At the r2SCAN with a full core hole level, the mean spectrum of 32 random O atoms in InGaZnO4 in a low-density amorphous state at 5.24 g/cm³ (non-defective, convolved with a 1 eV broadening function, energies calibrated using the peak observed for ZnO) (remark: not checked against measurements; a learned potential made the glass) shows a σ_abs at the only O K-edge peak of 0.96 Mb.
At the LAK with a full core hole on r2SCAN geometries level, an O atom (neighbours In at 2.06 Å (which has 5 O), In at 2.09 Å (6 O), In at 2.10 Å (5 O)) in amorphous In-Ga-Zn oxide (In:Ga:Zn = 10:1:1) (defect-free, quenched sample 1, 1 eV broadening, energy scale calibrated to ZnO's measured peak) (remark: not checked against measurements; a learned potential made the glass) shows a cross section at the 1st of 4 maxima in the O K-edge NEXAFS spectrum of 0.94 Mb, a cross section at the 2nd of 4 maxima in the O K-edge NEXAFS of 0.66 Mb, a σ_peak (O K-edge XAS, peak 3 of 4) of 0.62 Mb and an O K-edge absorption cross section at the 4th of 4 peaks of 0.40 Mb.
At the r2SCAN with half a core hole level, an O atom (neighbours Ga at 1.81 Å (which has 4 O), In at 2.11 Å (5 O), In at 2.34 Å (5 O); 2.06 Å from the defect) at an O vacancy (charge +2; the missing O was bonded to 1 In, 1 Ga and 1 Zn; nearest metals Zn at 1.7 Å, Ga at 2.0 Å, In at 2.3 Å, Ga at 2.6 Å and Ga at 2.8 Å) in amorphous InGaZnO_x (In/Ga/Zn molar ratio 1/3/2) (1 eV line broadening, absolute energy scale set by the measured peak of ZnO) (remark: not checked against measurements; a learned potential made the glass) shows a cross section at the 1st of 3 maxima in the O K-edge NEXAFS spectrum of 1.08 Mb, a cross section at the 2nd of 3 maxima in the O K-edge NEXAFS of 1.05 Mb and a σ_peak (O K-edge XAS, peak 3 of 3) of 0.48 Mb.
According to r2SCAN with a full core hole, an O atom (neighbours Zn at 1.98 Å (which has 4 O), In at 2.10 Å (5 O), In at 2.13 Å (5 O), In at 2.40 Å (6 O)) in In-Zn-O in the amorphous phase (In:Zn at. ratio 1:3) (pristine structure from quench run 1, 1 eV line broadening, absolute energy scale set by the measured peak of ZnO) (remark: not checked against measurements; a learned potential made the glass) has a σ_abs at the only O K-edge peak of 1.28 Mb.
According to LAK with a full core hole on r2SCAN geometries, an O atom (neighbours Ga at 1.83 Å (which has 4 O), Zn at 2.02 Å (4 O), In at 2.22 Å (5 O), In at 2.41 Å (6 O); 3.08 Å from the defect) at an O vacancy (charge +2; the missing O was bonded to 2 In, 1 Ga and 1 Zn; nearest metals Zn at 2.1 Å, In at 2.5 Å, In at 2.5 Å, Ga at 2.7 Å and In at 3.5 Å) in amorphous InGaZnO_x (In/Ga/Zn molar ratio 3/1/1) (1 eV line broadening, absolute energy scale set by the measured peak of ZnO) (remark: not checked against measurements; a learned potential made the glass; includes a lasting rearrangement of the glass) has a cross section at the 1st of 2 maxima in the O K-edge NEXAFS spectrum of 1.09 Mb and a cross section at the 2nd of 2 maxima in the O K-edge NEXAFS of 0.45 Mb.
According to LAK with a full core hole on r2SCAN geometries, an O atom (of a hydroxyl; neighbours In at 2.19 Å (which has 5 O), In at 2.25 Å (5 O), In at 2.54 Å (6 O); H at 0.978 Å; 0.98 Å from the defect) at interstitial H (charge +1; as a hydroxyl; nearest metals In at 2.6 Å, In at 2.6 Å, In at 2.6 Å, In at 3.1 Å and In at 3.5 Å) in amorphous In2O3 (1 eV line broadening, absolute energy scale set by the measured peak of ZnO) (remark: not checked against measurements; a learned potential made the glass) has a cross section at the 1st of 2 maxima in the O K-edge NEXAFS spectrum of 1.66 Mb and a cross section at the 2nd of 2 maxima in the O K-edge NEXAFS of 0.80 Mb.
According to r2SCAN with a full core hole, an O atom (neighbours Zn at 1.97 Å (which has 4 O), In at 2.10 Å (6 O), In at 2.25 Å (6 O), In at 2.60 Å (6 O)) in amorphous In-Ga-Zn oxide (In:Ga:Zn = 3:1:2) (defect-free, quenched sample 3, 1 eV broadening, energy scale calibrated to ZnO's measured peak) (remark: not checked against measurements; a learned potential made the glass) has a cross section at the 1st of 2 maxima in the O K-edge NEXAFS spectrum of 1.00 Mb and a cross section at the 2nd of 2 maxima in the O K-edge NEXAFS of 0.88 Mb.
According to r2SCAN with half a core hole, an O atom (neighbours Zn at 1.91 Å (which has 4 O), In at 2.12 Å (6 O), In at 2.22 Å (6 O), In at 2.51 Å (6 O)) in amorphous InGaZnO_x (In/Ga/Zn molar ratio 5/1/6) (no defects, quench no. 3, restructured to lower energy, spectral broadening 1 eV, energy calibration based on the experimental peak position of ZnO) (remark: not checked against measurements; a learned potential made the glass) has a cross section at the 1st of 4 maxima in the O K-edge NEXAFS spectrum of 0.95 Mb, a cross section at the 2nd of 4 maxima in the O K-edge NEXAFS of 0.95 Mb, a σ_peak (O K-edge XAS, peak 3 of 4) of 0.99 Mb and an O K-edge absorption cross section at the 4th of 4 peaks of 0.41 Mb.
At the r2SCAN with half a core hole level, an O atom (neighbours Ga at 1.84 Å (which has 4 O), Ga at 1.86 Å (4 O), Ga at 2.03 Å (5 O)) in amorphous Ga2O3 (pristine structure from quench run 1, 1 eV line broadening, absolute energy scale set by the measured peak of ZnO) (remark: not checked against measurements; a learned potential made the glass) shows a cross section at the 1st of 3 maxima in the O K-edge NEXAFS spectrum of 1.10 Mb, a cross section at the 2nd of 3 maxima in the O K-edge NEXAFS of 1.03 Mb and a σ_peak (O K-edge XAS, peak 3 of 3) of 0.55 Mb.
According to r2SCAN with a full core hole, an O atom (neighbours In at 2.07 Å (which has 5 O), In at 2.15 Å (6 O), In at 2.17 Å (5 O)) in amorphous InGaZnO_x (In/Ga/Zn molar ratio 2/1/1) (pristine structure from quench run 2, 1 eV line broadening, absolute energy scale set by the measured peak of ZnO) (remark: not checked against measurements; a learned potential made the glass) has a cross section at the 1st of 3 maxima in the O K-edge NEXAFS spectrum of 0.91 Mb, a cross section at the 2nd of 3 maxima in the O K-edge NEXAFS of 0.81 Mb and a σ_peak (O K-edge XAS, peak 3 of 3) of 0.40 Mb.
At the r2SCAN with half a core hole level, an O atom (neighbours Zn at 1.98 Å (which has 4 O), Zn at 1.98 Å (4 O), Zn at 2.00 Å (4 O), In at 2.16 Å (6 O)) in amorphous InGaZnO_x (In/Ga/Zn molar ratio 5/1/3) (pristine structure from quench run 1, 1 eV line broadening, absolute energy scale set by the measured peak of ZnO) (remark: not checked against measurements; a learned potential made the glass) shows a cross section at the 1st of 2 maxima in the O K-edge NEXAFS spectrum of 0.75 Mb and a cross section at the 2nd of 2 maxima in the O K-edge NEXAFS of 1.18 Mb.
According to r2SCAN with a full core hole, an O atom (neighbours Ga at 1.85 Å (which has 4 O), Ga at 1.87 Å (5 O), Ga at 2.07 Å (5 O)) in amorphous InGaZnO_x (In/Ga/Zn molar ratio 2/2/1) (pristine structure from quench run 3, 1 eV line broadening, absolute energy scale set by the measured peak of ZnO) (remark: not checked against measurements; a learned potential made the glass) has a cross section at the 1st of 4 maxima in the O K-edge NEXAFS spectrum of 1.34 Mb, a cross section at the 2nd of 4 maxima in the O K-edge NEXAFS of 0.70 Mb, a σ_peak (O K-edge XAS, peak 3 of 4) of 0.61 Mb and an O K-edge absorption cross section at the 4th of 4 peaks of 0.36 Mb.
At the r2SCAN with half a core hole level, an O atom (neighbours In at 2.15 Å (which has 5 O), In at 2.21 Å (6 O), In at 2.26 Å (6 O), In at 2.45 Å (5 O)) in In-Zn-O in the amorphous phase (In:Zn at. ratio 1:1) (pristine structure from quench run 2, 1 eV line broadening, absolute energy scale set by the measured peak of ZnO) (remark: not checked against measurements; a learned potential made the glass) shows a cross section at the 1st of 2 maxima in the O K-edge NEXAFS spectrum of 1.03 Mb and a cross section at the 2nd of 2 maxima in the O K-edge NEXAFS of 1.13 Mb.
According to r2SCAN with half a core hole, an O atom (neighbours Ga at 1.83 Å (which has 4 O), Zn at 1.92 Å (4 O), In at 2.28 Å (6 O)) in amorphous InGaZnO_x (In/Ga/Zn molar ratio 1/1/4) (no defects, quench no. 2, restructured to lower energy, spectral broadening 1 eV, energy calibration based on the experimental peak position of ZnO) (remark: not checked against measurements; a learned potential made the glass) has a cross section at the 1st of 5 maxima in the O K-edge NEXAFS spectrum of 1.00 Mb, a cross section at the 2nd of 5 maxima in the O K-edge NEXAFS of 1.01 Mb, a σ_peak (O K-edge XAS, peak 3 of 5) of 0.85 Mb, an O K-edge absorption cross section at the 4th of 5 peaks of 0.78 Mb and an O K-edge absorption cross section at the 5th of 5 peaks of 0.50 Mb.
According to r2SCAN with half a core hole, an O atom (neighbours Ga at 1.84 Å (which has 4 O), Ga at 1.86 Å (4 O), Ga at 1.94 Å (5 O)) in amorphous In-Ga-Zn oxide (In:Ga:Zn = 4:2:3) (defect-free, quenched sample 4, 1 eV broadening, energy scale calibrated to ZnO's measured peak) (remark: not checked against measurements; a learned potential made the glass) has a cross section at the 1st of 2 maxima in the O K-edge NEXAFS spectrum of 1.26 Mb and a cross section at the 2nd of 2 maxima in the O K-edge NEXAFS of 0.96 Mb.
According to LAK with a full core hole on r2SCAN geometries, an O atom (neighbours In at 2.01 Å (which has 4 O), In at 2.08 Å (6 O), In at 2.11 Å (5 O)) in In-Ga-O in the amorphous phase (In:Ga at. ratio 3:1) (pristine structure from quench run 2, 1 eV line broadening, absolute energy scale set by the measured peak of ZnO) (remark: not checked against measurements; a learned potential made the glass) has a cross section at the 1st of 5 maxima in the O K-edge NEXAFS spectrum of 0.97 Mb, a cross section at the 2nd of 5 maxima in the O K-edge NEXAFS of 0.59 Mb, a σ_peak (O K-edge XAS, peak 3 of 5) of 0.52 Mb, an O K-edge absorption cross section at the 4th of 5 peaks of 0.47 Mb and an O K-edge absorption cross section at the 5th of 5 peaks of 0.44 Mb.